First-principles data

r²SCAN gives RuRhCo (space group Pmm2) a reflectance at 589 nm of 75.33 %, a refractive index at 589 nm of 3.160, an extinction coefficient at 589 nm of 5.825, a refractive index at 193 nm of 0.835 and an extinction coefficient at 193 nm of 2.152.
HSE06 gives trigonal As6Pb6RaSr2 (space group P-31m) (remark: doubtful: it includes the strain energy of another functional's geometry) a formation energy of -0.45 eV per atom.
Tersoff (force field) predicts that 87R-CSi (+1.6% biaxial strain in the (0001) plane) has an energy relative to the unstrained cell of 9.473 meV/atom and a mean in-plane stress, positive in tension of 8.904 GPa.
LDA predicts that W2MoVTe8 (space group P3m1) (remark: doubtful: the smearing may have much effect on the result) has a magnetic moment of 0.05 μB per atom.
PET-OMat-S (machine-learned potential) predicts that orthorhombic Al5Ru3Ti (space group Imm2) (at 5 GPa) has a volume of 16.4 Å³ per atom.
rev-vdW-DF2 predicts that HfTaSnTe6 (space group P3m1) (+1% uniaxial strain along [11-20]) has a volume of 29.8 Å³ per atom.
PBEsol gives triclinic GaInLi2SSe3 (space group P1) a hole mass (harmonic mean over directions) of 0.484 m_e.
AM05 predicts that cubic Ag3Bi4La3 (space group I-43d) (remark: doubtful: it includes the strain energy of another functional's geometry) has a formation energy of -0.67 eV per atom.
r²SCAN gives TiCu2Al (space group Fm-3m) a bulk modulus of 149 GPa.
LDA predicts that tetragonal In3Rh (space group P42/mnm) (at 4 GPa) has a density of states within about 0.4 eV of the Fermi level of 0.309 states/eV per atom.
PBEsol+D3 gives triclinic Br5Cs2Li2Na (space group P1) (+1.5% uniaxial strain along [100]) (remark: doubtful: the cell's symmetry or starting geometry may have kept it from a lower structure) a theoretical smallest direct gap of 4.170 eV.
LDA gives tetragonal Ca3In2O5Se (space group P4/mmm) a theoretical band gap of 0.91 eV.
PBEsol gives Heusler Co2GaV an elastic Debye temperature of 491.4 K.
r2SCAN+rVV10 predicts that monoclinic SSe2Te3Zn6 (space group Pm) has a theoretical smallest direct gap of 1.463 eV.
r2SCAN+D3(BJ) gives triclinic S6SeTeW4 (space group P1) a density of 8.123 g/cm³, a mean distance to the nearest neighbour of 2.438 Å, a lattice constant a of 6.444 Å, a lattice constant b of 6.444 Å, a lattice constant c of 6.693 Å and a mean distance from the W site to its 6 nearest neighbours of 2.461 Å.
r²SCAN gives monoclinic KLiO4Zn3 (space group Cm) (+1.5% biaxial strain in the (001) plane) a hole mass (harmonic mean over directions) of 1.052 m_e, an energy relative to the unstrained cell of 2.115 meV/atom and a mean in-plane stress, positive in tension of 1.928 GPa.